DFT results

Cs3Mg3CH3Br8 (space group Ama2, orthorhombic) | DFT-HSE06 | calculated band gap Eg 5.16 eV